First-principles data

orthorhombic N5Nb7Ta (space group Amm2), neutral H interstitial defect, 26-atom cell, from the pure elements | PET-OMat-S (machine-learned potential) | E_f -0.43 eV
orthorhombic Na2NiO2 (space group Cmc21), neutral Ni vacancy, 30-atom cell, from the pure elements | HSE06 (remark: doubtful: it includes the strain energy of another functional's geometry) | E_f 4.36 eV
Ga2Al3As4Sb (space group Imm2), neutral Al vacancy (site 3 of 3), 30-atom cell, from the pure elements | r2SCAN | E_f 4.41 eV
tetragonal Cd2CuGaTe4 (space group I-42m), neutral Cd vacancy, 32-atom cell, from the pure elements | BEEF-vdW (remark: doubtful: it includes the strain energy of another functional's geometry) | E_f 1.34 eV
triclinic AuNaPbTe2 (space group P-1), neutral interstitial Pb, 30-atom cell, from the pure elements | HSE06 (remark: doubtful: it includes the strain energy of another functional's geometry) | E_f 1.69 eV
tetragonal NbPtRh2 (space group P4/mmm), neutral Pt vacancy, 32-atom cell, from the pure elements | r2SCAN | E_f 2.95 eV
trigonal BaLaPd2Sb2 (space group P-3m1), neutral antisite Ba on the La sublattice, 24-atom cell, from the pure elements | r2SCAN (remark: doubtful) | E_f 1.15 eV
cubic ordered W0.25Mo0.75 (space group Pm-3n), neutral H interstitial defect, 32-atom cell, W-rich | PBEsol | E_f 0.09 eV
monoclinic AgSn4 (space group C2/m), neutral Sn vacancy, 30-atom cell, Sn-rich | r2SCAN | E_f 0.19 eV
tetragonal AsIn4N2P (space group P-42m), neutral In vacancy, 32-atom cell, from the pure elements | r2SCAN | E_f 3.23 eV
rhombohedral ordered W0.5Mo0.5Se2 (space group R3m), neutral antisite Se on the Mo sublattice, 24-atom cell, from the pure elements | PBEsol (remark: doubtful: it includes the strain energy of another functional's geometry) | E_f 5.01 eV
LaPd6In (space group P4/mmm), neutral La vacancy, 32-atom cell, from the pure elements | SCAN+rVV10 (remark: doubtful: it includes the strain energy of another functional's geometry) | E_f 5.80 eV
rhombohedral LiO6Sr3Ta (space group R-3c), neutral Sr vacancy, 44-atom cell, from the pure elements | PBEsol | E_f 8.53 eV
trigonal PtSe4Sn (space group P-3m1), neutral Pt vacancy, 48-atom cell, from the pure elements | r2SCAN+D3(BJ) | E_f 3.45 eV
tetragonal In3Ti (space group I4/mmm), neutral Ti vacancy, 36-atom cell, Ti-rich | SevenNet-l3i5 (machine-learned potential) | E_f 0.57 eV
rhombohedral Cu3NbSe3Te (space group R3m), neutral Te vacancy, 32-atom cell, from the pure elements | r2SCAN | E_f 3.62 eV
monoclinic AlBa2Te4 (space group P21/m), neutral Al vacancy, 28-atom cell, from the pure elements | rMS-RPBEl (remark: doubtful: it includes the strain energy of another functional's geometry) | E_f 3.50 eV
tetragonal Ca2Pd9Zr (space group P4/mmm), neutral Ca vacancy, 24-atom cell, from the pure elements | LDA (remark: doubtful: it includes the strain energy of another functional's geometry) | E_f 4.72 eV
orthorhombic Mo2NbSe8W (space group Imm2), neutral antisite W on the Se sublattice (site 2 of 4), 24-atom cell, from the pure elements | rVV10 | E_f 4.98 eV
Na2CdBr4 (space group Cmmm), neutral Cd interstitial, 28-atom cell, from the pure elements | HSE06 (remark: doubtful: it includes the strain energy of another functional's geometry) | E_f 1.56 eV
trigonal Ga5RhZr3 (space group P31m), neutral Ga vacancy (9-fold site), 27-atom cell, from the pure elements | MACE-MPA-0 (machine-learned potential) | E_f 1.60 eV
triclinic C4MoTa4V (space group P-1), neutral C vacancy (next to 1 Mo, 3 Ta and 2 V), 30-atom cell, from the pure elements | r2SCAN+SOC (remark: doubtful: it includes the strain energy of another functional's geometry) | E_f 0.60 eV
TaPt2SSe5 (space group Cm), neutral Pt vacancy (next to 1 S and 5 Se), 36-atom cell, from the pure elements | HSE06+D3(BJ) (remark: doubtful: it includes the strain energy of another functional's geometry) | E_f 1.38 eV
rhombohedral GaN5Sc2Y2 (space group R3m), neutral Y vacancy (site 2 of 2), 30-atom cell, from the pure elements | PET-OMat-S+D3(BJ) (machine-learned potential) | E_f 8.60 eV